Computed values

crystal, symmetry, functional, DOS near EF (about ±0.4 eV) [states/eV per atom], mixing enthalpy with respect to Pm-3m BaTiO3 and Pm-3m BaTaO3 [meV atom⁻¹]
Ba3Ta2TiO9, P-3m1, r²SCAN, 0.248, -45.2